Calculated properties

compound & space group & functional & ΔE$_f$ [eV per atom] \\
\hline
C13H10Cl2N2O & C2/c & r2SCAN+rVV10 & -0.14 \\
Rb4CuCd3F12 & I4/mmm & r2SCAN meta-GGA & -2.61 \\